rhombohedral VLiNa2Br6 [R3] | r²SCAN+U+rVV10 | magnetic moment 0.20 μ_B/atom